DFT results

| crystal | space group | functional | volume per atom [Å³/atom] |
|---|---|---|---|
| AgInAl4Te8 | C2 | r2SCAN+rVV10 | 32 |
| Pd2AlBi | P4/mmm | r2SCAN | 18 |
| AgCd2GaSe4 | Pm | r2SCAN+rVV10 | 27 |
| CsHfPS5 | P-1 | r2SCAN+rVV10 | 27 |
| C6H18MnN4Se3Sn | P-1 | r2SCAN+rVV10 | 10 |
| K4U3NpO12 | Im-3m | r2SCAN+U | 16 |
| Hf2NbMn9 | R-3m | r2SCAN | 15 |
| NiFe5O8 | C2/m | r2SCAN+U | 11 |